r²SCAN run on Sn3CGe2(11-20) surface (space group P3m1), slab thickness = 6.2 Å (remark: doubtful) finished: N(E) within ~0.2 eV of E_F = 0.225 states/eV per atom
MACE-MPA-0 (machine-learned potential) run on FeSb2 (space group I4/mcm), neutral Sb-on-Fe antisite, supercell size: 24 atoms, chemical potential limit: Fe-rich finished: formation energy = 1.1 eV
r²SCAN run on Cd5ZnTe6 (space group P3m1) finished: computed largest gap near E_F = 1.351 eV, computed energy separation between the highest filled and lowest empty states = 1.351 eV
PET-MAD-S 1.6 (machine-learned potential) run on Cd3Se2S (space group Imm2), (100) surface, 4.3 Å film finished: surface energy per unit area = 0.3 J/m^2